Simulation summary

Crystal	System	Method	Remark	Result
fcc Ir Σ5 (001) twist grain boundary containing W	one solute atom per 0.74 nm²	r2SCAN	not checked against measurements	free-surface segregation energy from a substitutional site in bulk Ir (negative if bound) (solute at its most stable site on either fracture surface) -0.36 eV
Mg at the coincidence interface of Ir(111) with bcc Ta(110)	one solute atom per 0.77 nm², matched at 6:5 surface cells, rotated by 19.5°, Ta strained by 0.8% and -1.3%	r2SCAN	not checked against measurements; an idealized interface, with no sites tried inside the Ta; the conductor would break within itself first	free-surface segregation energy from a substitutional site in bulk Ir (negative if bound) (solute on the Ta fracture surface) 0.40 eV
Sn segregant at the coincidence interface between Ir(111) and β-Si3N4(0001)	one solute atom per 1.60 nm², matched at 25:3 surface cells, rotated by 30°, Si3N4 strained by 3.2% and 3.2%	r2SCAN	not checked against measurements; an idealized interface, with no sites tried inside the Si3N4; the fracture surfaces are metastable	free-surface segregation energy from a substitutional site in bulk Ir (negative if bound) (solute on the Ir fracture surface) -2.18 eV